First-principles data

diamond (carbon), substitutional Sc impurity (Sc_C), total spin moment of 1 μB in the 0 charge state and 0 μB in the -1 charge state by DD-r2SCAN (remark: a lower electronic state was found; such barriers missed their lab check, and real ones can be far lower) → hole capture barrier from Marcus theory (initial charge state -1) 1.45 eV